First-principles data

r2SCAN meta-GGA run on P substituting for Mo at the (211) twin boundary in C11b MoSi2, most stable site, one solute atom per 0.85 nm² finished: shortest P-Si distance from the solute = 2.25 Å, shortest P-Mo distance from the solute = 2.77 Å, Bader charge of the P solute = -1.18 e, Voronoi volume of the P solute = 15.4 Å³